With HISS, we obtain for an O vacancy with 2 added H near the a-HfO2/a-SiO2 interface (model 2) (a-HfO2 side of interface 1, d = 1.0 Å) (remark: one site in one model; a lower structure may be missing; the passivant doesn't stay bonded at the defect; a nearby site is lower; a lower state of another sort isn't counted; not checked against measurements) a binding energy (positive if bound) relative to 2 free H atoms (Fermi level at the VBM of amorphous HfO2) of 11.60 eV and a binding energy (positive if bound) relative to 2 free H atoms (Fermi level at mid-gap of amorphous HfO2) of 5.24 eV.

With RPBE on r2SCAN geometries, we obtain for an extra Pt atom in amorphous W4N (relaxed from the largest voids, mean over sites) (remark: the same calculation in r2SCAN missed its lab check; a learned potential made the glass; some hops end in hardly any well; other atoms move most in some hops; the glass settled further at some sites; single hops understate the barrier to diffusion) a barrier of the easiest single hop of 2.05 eV and a solution energy at the easiest hop's saddle (against bulk Pt) of 1.41 eV.

With r²SCAN, we obtain for Mo2C (Pbcn) (ζ-Fe2N type, a < c < b, tensile σ along [010] only, all other stress components zero) a strain energy (at 1% tensile strain) of 1.5 meV/atom, a strain energy (at 2.5% tensile strain) of 8.9 meV/atom, a strain energy (at 5% tensile strain) of 34.0 meV/atom, a strain energy (at 7.5% tensile strain) of 72.2 meV/atom and a strain energy (at 10% tensile strain) of 120.9 meV/atom.

With HSE06-D3(BJ)//r2SCAN+rVV10, we obtain for the reaction Y(acac)2* + F* → YF(acac)2(g) at the added Y atom (originally bonded to 6 F) on YF3(010) + 1 YF3 unit (1.66 nm^2 surface supercell) (remark: not checked against measurements) a desorption energy of the etch product of 2.48 eV.

Calculations on the C_O–C_O complex in o-HfO2 (Pca21) (charge +2, at a 4-fold site of O, C1 symmetry, atom: one of the defect's two C, with 1 C and 3 Hf as neighbours) with r²SCAN yield an on-site force constant (stiffest axis, with all other atoms held) of 78.2 eV/Å², an on-site force constant (middle axis, with all other atoms held) of 14.1 eV/Å² and an on-site force constant (softest axis, with all other atoms held) of 4.82 eV/Å².

With binary-encounter-Bethe (BEB) theory on G0W0 levels//ωB97X-D3(BJ), we obtain for gaseous OsCl3 (name: osmium trichloride) (remark: not checked against measurements) a total electron-impact ionization cross section at 10 eV of 0.0831 Å², a total electron-impact ionization cross section at 12 eV of 0.611 Å², a total electron-impact ionization cross section at 15 eV of 2.60 Å², a total electron-impact ionization cross section at 20 eV of 6.60 Å², a total electron-impact ionization cross section at 30 eV of 11.6 Å² and a total electron-impact ionization cross section at 50 eV of 15.4 Å².

With transition-state theory on r2SCAN+rVV10, we obtain for the reaction Ga(C2H5)3(g) → Ga(C2H5)2* + C2H5* (dissociative adsorption) at the two atoms of one dimer (bare As and bare As) on clean AlAs(001)-c(4×4)β (the dimer is the middle one of its block, 1.28 nm² cell) (remark: this method missed its lab check on barriers) a log10 of the rate constant of crossing the barrier in s⁻¹ (from the adsorbed state, 400 °C) of 3.2, a log10 of the rate constant of crossing the barrier in s⁻¹ (from the adsorbed state, 550 °C) of 4.9 and a log10 of the rate constant of crossing the barrier in s⁻¹ (from the adsorbed state, 700 °C) of 6.0.

With HISS, we obtain for a V_O complex with 2 N replacing 2 neighboring O, near the a-SiO2/a-InGaZnO4 interface (a-InGaZnO4 side of interface 1, d = 6.4 Å) (remark: one site in one model; a nearby site is lower; a lower state of another sort isn't counted; a lower structure may be missing; the defect moves or rebonds away from this site; an unsure charge correction; not checked against measurements) a passivation reaction energy (negative if exothermic) exchanging atoms with N2 molecules and O2 molecules (Fermi level at mid-gap of amorphous InGaZnO4) of 3.41 eV.

With harmonic transition-state theory on RPBE//rev-vdW-DF2, we obtain for SiH3Cl* dissociation to SiH2Cl* + H* on the (112) face of Si-terminated tetragonal MoSi2 carrying 4.0 N(CH3)2 per nm² (cell cross-section 1.24 nm^2) a log10 of the backward rate constant in s⁻¹ (300 °C, per site at unit coverages) of 1.9 and a log10 of the reaction probability per collision from the gas (300 °C, if the layer doesn't block it) of -17.5.

Calculations on the band of the O-H stretch of weakly hydrogen-bonded OH bonded to Si (the lower in wavenumber of 2 such; 2 modes per cell) at the reacting site before the step Mo(CO)6 → Mo(CO)5* + CO on α-cristobalite SiO2(101) with a single-silanol density of 4.9 nm⁻² (supercell cross-section 1.6 nm²) with rev-vdW-DF2 (remark: such values missed their lab check in r2SCAN+rVV10) yield a harmonic wavenumber (intensity-weighted mean) of 3539 cm-1.

Calculations on neutral Si–N hydrolysis of Si(NH2)2(OH)-NHSiH3 (Si3N4 cluster model) in water (microsolvated by 4 additional waters, in pure water, associative channel) with PBE0-D3(BJ)/SMD//B3LYP-D4 (remark: this method missed its lab check; ωB97M-V's Si-N barriers are far below those from measured etch rates) yield a Gibbs energy barrier at 25 °C (largest rise from the reactants or any minimum reached first) of 54.5 kJ/mol and a log10 of the Eyring rate per bond in s⁻¹ (25 °C, in pure water) of 3.3.

Calculations on the (210) surface plane of LiF (Fm-3m) (slab thickness 16.1 Å, cut between planes spaced 0.89 Å, both surfaces terminated by Li and F together, 3.99 Å × 8.92 Å reconstructed cell, Li site 1.71 Å beneath the outermost atom) with r²SCAN yield a Bader charge of 0.91 e and a shortest Li-F distance of 1.918 Å.

Calculations on a Zn atom (bonded to 4 O at 1.88 to 2.00 Å) in amorphous In-Ga-Zn oxide (In:Ga:Zn = 1:3:6) (defect-free, quenched sample 5) with HSE06 on r2SCAN geometries (remark: such values missed their lab check; a learned potential made the glass) yield a quadrupole coupling C_Q of ⁶⁷Zn of -19.6 MHz.

Calculations on a symmetric Σ9 (221)[1-10] tilt boundary with Mg-for-Ni substitution in NiAl (CsCl prototype) (with 4.06 solute atoms per square nanometre) with PBEsol + Landauer transport (remark: the same calculation in r2SCAN missed its lab check on pure metals' clean boundaries; a lower structure may exist; may not be converged) yield a specific resistance added to the clean boundary's of -0.030 fΩ m², a specific resistance of 1.03 fΩ m², a mean electron reflection probability of 52.4 % and a Landauer conductance per area of 0.5068 ×10¹⁵ S/m².

Calculations on an ordered monolayer of the carboxylic acid C13H26O2 (R-COOH → RCOO* + ½ H2, R = dodecyl) on clean θ-TaN(0001) (Ta-terminated) (molecular coverage 3.84 nm⁻², 2 per periodic cell) with BEEF-vdW on rev-vdW-DF2 geometries (remark: this kind of calculation missed its lab check; such changes were mostly too negative; a carboxylate has bent over, and binds through its carbon too) yield a change in work function on coating of -2.27 eV.

Calculations on an H atom (of a hydroxyl; nearest O at 1.000 and 1.68 Å; its O has Ga at 1.96 Å (which has 3 O), Zn at 2.01 Å (5 O), Zn at 2.20 Å (4 O)) at an O vacancy holding two H (charge +2; as one H on metal and a hydroxyl; the missing O was bonded to 2 Ga and 2 Zn; nearest metals Zn at 1.5 Å, Ga at 1.9 Å, Zn at 2.2 Å, Ga at 2.3 Å and Ga at 3.3 Å) in amorphous oxide with a metal composition of In:Ga:Zn = 1:3:2 with LAK on r2SCAN geometries (remark: such values missed their lab check, which had only other elements; a learned potential made the glass) yield a quadrupole coupling C_Q of ²H of 0.194 MHz and a field-gradient asymmetry η of 0.07.

Calculations on Zn2SnO4 (P4122):Al_Zn 6.25%, 1.5×10²¹ cm⁻³ (ordered array of neutral impurities, 6 nearest-neighbor O, pure host's r2SCAN lattice, local symmetry 2, spin-orbit coupling neglected) with LAK on r2SCAN geometries (remark: not checked against measurements) yield a Fermi level above the conduction band edge (undoped host with as many electrons in jellium) of 1.366 eV.

Calculations on a shorted capacitor of polar (Pca21) Hf0.5Zr0.5O2 (111) between Ru(0001) electrodes (6 cation planes thick, ordered alloy, hcp Ru strained to fit the film, abrupt single-domain model, polarization counted from cubic fluorite, with Mo in place of all the outermost cations and 1 O added for each outermost cation at its top interface, polarized toward the top interface) with RPBE on r2SCAN+rVV10 geometries (remark: not checked against measurements; rough, as the potential in the film isn't linear; the film became distorted at an interface) yield a shift of the top interface's electron barrier from the stoichiometric interface's of 0.29 eV.

With LDA on rescaled PBEsol geometries, we obtain for the (2-1-10) surface plane of Co (P63/mmc) (non-reconstructed, misoriented from (10-10), terraces capped by a narrowly spaced plane pair, energetically preferred edge termination at the PBEsol level, its lowest-coordination site being Co with 7 nearest neighbors) (remark: not checked against measurements) a work function of 4.8 eV. Experiment gives Co (hcp, P63/mmc) a work function of 5 eV.

With rev-vdW-DF2, we obtain for CH3CH(CH3)OH* → CH3CH(CH2)OH* + H* on Mo(110) already carrying 8.0 × 10¹⁴ Cl adatoms/cm² (cell cross-section 1.12 nm^2) (remark: the barrier may be too high, as the path starts above the reactants' lowest state; the layer rearranges into a higher form than its reference, and a lower one may exist) a C-H distance in the transition state (breaking bond) of 1.56 Å, a magnitude of the transition state's imaginary frequency (rigid slab) of 915 cm-1, a net Bader charge on the adsorbate in the transition state of -0.36 e and a zero-point correction to the forward barrier of -0.17 eV.

Calculations on a surface Ir atom (bonded to 9 Ir, and to N of the adsorbate; 0.2 Å above the adsorbate-free surface's top heavy atom; one of 2 alike) beside intact adsorbed HfCp(NMe2)3 on pristine Ir(111) (adsorbed at an areal density of 0.98/nm²) with PBEsol ΔSCF on r2SCAN+rVV10 geometries (remark: its lab check passed, but had no case like this; partly dissociated, with a bond stretched by over 18%) yield a core-level Ir 4f7/2 binding energy (from the Fermi level, calibrated to one measured line) of 60.67 eV and a core-level Ir 4f7/2 binding-energy shift (relative to the substrate's own line) of -0.14 eV.

Calculations on the NbF2I3···HI precursor complex on the gas-phase protolysis pathway to NbFI4 + HF (in the singlet electronic state) with ωB97M-V//ωB97X-D3(BJ) (remark: not checked against measurements) yield an enthalpy at 298 K relative to the separated reactants of -5.4 kJ/mol.

With r2SCAN on HSE06 geometries, we obtain for the F_O–Fe_Ga complex in monoclinic Ga2O3 (charge 0, spin 2, on the O site with 3 Ga at a mean 1.91 Å and the Ga site with 6 O at a mean 2.00 Å, about C1 symmetry, nucleus: O with 3 Ga at 1.84 to 2.03 Å and 1 Fe at 2.13 Å, 2.13 Å from the atom with the most spin) a net spin on the atom (in its Voronoi cell) of 0.048 electrons.

Calculations on AlH(CH3) adsorbed on the CH3-precovered (8.6 nm⁻²), Al/Sc-terminated Al3Sc(111) surface (cell cross-section 1.16 nm^2) with RPBE//rev-vdW-DF2 (remark: the same calculation in rev-vdW-DF2 missed its lab check on clean surfaces; the layer rearranges into a higher form than its reference, and a lower one may exist) yield a formation energy (against Al(s) and CH4(g)) of 1.93 eV.

Calculations on the aqueous conversion of [Sn(C2H3O2)2(H2O)2] (distorted seesaw, singlet, ligand bound by 2 carboxyl O) to [Sn(C2H3O2)2(H2O)] (seesaw, singlet, ligand bound by 3 carboxyl O) (balanced by liquid water; ligand, in any protonation state: acetate) with LC-ωPBE-D3(BJ)/SMD//B3LYP-D4 with no outer waters (remark: not checked against measurements) yield a standard Gibbs energy change at 25 °C of -14.2 kJ/mol.

Calculations on B on Si's site next to Ga on Si's site in diamond cubic Si (Fd-3m) (net spin 0 μB at charge 0 and 1 μB at charge -1) with DD-r2SCAN (remark: the spin is unsure) yield a transition level above valence band (0/-1) of 0.17 eV and a transition level below conduction band (0/-1) of 0.97 eV.

With harmonic transition-state theory on rev-vdW-DF2, we obtain for the reaction Cu(CH3CH(CH2)CH3)* + H* → Cu* + CH3CH(CH3)CH3* on Al/Cu-terminated η2-CuAl(001) (axes b < c < a) (remark: this method missed its lab check on barriers) a log10 of the backward rate constant in s⁻¹ (300 °C, per site at unit coverages) of 4.0.

Calculations on a shorted capacitor of polar (Pca21) Hf0.5Zr0.5O2 (001) between Ta-ended TaN(111) electrodes (8 cation planes thick, ordered alloy, rock-salt TaN strained to fit the film, abrupt single-domain model, polarization counted from cubic fluorite, with 1/2 F added for each outermost cation at its top interface, polarized away from the top interface, planes counted from the interface that the polarization points away from) with r2SCAN+rVV10 (remark: not checked against measurements; an electrode reconstructed) yield a density of states at the Fermi level in cation plane 1 of 0.035 per eV per cation, a density of states at the Fermi level in cation plane 2 of 0.0014 per eV per cation, a density of states at the Fermi level in cation plane 3 of 0.00011 per eV per cation, a density of states at the Fermi level in cation plane 4 of 1.3e-05 per eV per cation, a density of states at the Fermi level in cation plane 5 of 4.4e-05 per eV per cation and a density of states at the Fermi level in cation plane 6 of 0.00064 per eV per cation.

Calculations on W (Pm-3n) (A15-type, sheared along [110] on the (001) plane, remaining stresses relaxed to zero) with RPBE yield a true shear stress (at 21% shear strain) of 17.8 GPa and a true shear stress (at 24.5% shear strain) of 19.0 GPa.

Calculations on the first transition state in the aqueous cleavage of the Si-Ge bond of SiH(GeH3)2-GeH3 (a cluster model of SiGe) by HF2⁻ with NH4⁺ (3 further explicit waters, etchant at 1 mol/L, its parts already together, associative path; at this point: Si-F forms and 2 H transfers) with ωB97M-V/SMD//B3LYP-D4 yield a Si-Ge Wiberg bond order (bond to the leaving group) of 0.82, an intrinsic atomic orbital charge on the central Si of 0.40 e, an intrinsic atomic orbital charge on the leaving Ge of 0.06 e and a Si-F Wiberg bond order (forming bond) of 0.22.

With r2SCAN+rVV10 on rev-vdW-DF2 geometries, we obtain for an ordered monolayer of the sulfonic acid C12H26O3S (R-SO3H → RSO3* + ½ H2, R = dodecyl) on pristine Ni(111) (remark: this kind of calculation missed its lab check) a packing density with the lowest energy per molecule (out of 3.21, 3.85 and 4.81) of 3.21 molecules/nm².

With r2SCAN ΔSCF on r2SCAN+rVV10 geometries, we obtain for a surface O atom (bonded to H and 2 Zn; accepting an H bond from O; 0.1 Å above the adsorbate-free surface's top heavy atom) beside the adsorbed product of the step O-H* + Ta(NMe2)5 → O-Ta(NMe2)4* + HNMe2 on hydroxyl-terminated wurtzite ZnO(0001) with bridging OH at a surface density of 5.6 nm⁻² (adsorbed at an areal density of 0.92/nm²) (remark: its lab check passed, but had no case like this; the slab has an unscreened polarization field; the slab's own field lowers the top's lines by roughly 0.2 eV against the substrate's; the product may have lower forms) a core-level O 1s binding energy (from the vacuum level of the adsorbate-free surface, calibrated to one measured line) of 534.39 eV, a core-level O 1s binding-energy shift (relative to the substrate's own line) of 1.11 eV and an initial-state part of the O 1s shift (relative to the substrate's own line) of 0.18 eV.